Calculated properties

According to HSE06, Zn$_{2}$Ge$_{3}$O$_{8}$ (P4$_{3}$32) has a ΔE$_{f}$ of -1.68 eV/atom.
According to r2SCAN, Ba$_{2}$PdCu (P6$_{3}$/mmc) has a ρ$_{ph}$(300 K) along the best-conducting direction (r2SCAN, SOC-corrected where applicable) of 28.58 μΩ cm.
According to r²SCAN, for the best-conducting or the mean polarisation, Y$_{3}$Th (P6$_{3}$/mmc) has an E$_{pl}$ of the lowest plasmon mode (best-conducting or average polarization) of 11.96 eV.
At the r2SCAN level, Ti$_{5}$Nb$_{3}$ (P4/mmm) shows a bulk modulus of 112 GPa.